Within r2SCAN, initial state alone, orthorhombic In4PdSr (Cmcm) (element: In) is found to have a mean initial-state estimate of the In 3d5/2 binding energy of 443.71 eV and a range of the initial-state estimates of In 3d5/2 over the sites of 0.07 eV.
SnNbS2 (P63/mmc) was studied in r2SCAN+rVV10, where its magnetic moment equals 0.00 μB/atom.
Within GGA-PBEsol, hexagonal CCdTi2 (P63/mmc) is found to have a volume of 14.5 Å³/atom.
monoclinic Ag24CS32Sb7 (Cm) was studied in r2SCANh, where its formation energy equals -0.16 eV/atom.
Within HSE, CuGa2AsTe2 (I-4m2) is found to have a magnetic moment of 0.00 μB/atom.
alpha-silver gallium oxide (R-3m) was studied in r²SCAN, where its magnetic moment equals 0.00 μB/atom.
Within r²SCAN, fluorine at an interstitial site in hexagonal Al3C5Hf3 (P63/mmc) is found to have a binding energy of one added F atom of 1.29 eV, a volume that one added F atom takes up of 7.8 Å³ and a change of the cell's net moment with one F atom added of 0.00 μB.
hexagonal Al72FeLa23 (P-6m2) was studied in r²SCAN, where its density equals 4.06 g/cm³, its energy above competing phases equals 41 meV/atom, its cohesive energy equals 4.11 eV/atom and its states at Fermi level equals 0.33 per eV per atom.
cubic As4PbSr4 (P-43n) was studied in r2SCAN+rVV10, where its density equals 5.07 g/cm³, its energy above competing phases equals 83 meV/atom and its cohesive energy equals 3.65 eV/atom.
Within r²SCAN, orthorhombic lithium chromium titanate (Imma) is found to have a bulk modulus of 140 GPa.
Within r²SCAN, orthorhombic Be6GaIr5 (Immm) is found to have a shear modulus of 121 GPa and a Young's modulus of 310 GPa.
Within r2SCAN+rVV10, tetragonal ordered Cd0.5Zn0.5Se (I-42d) is found to have a volume of 25.2 Å³/atom.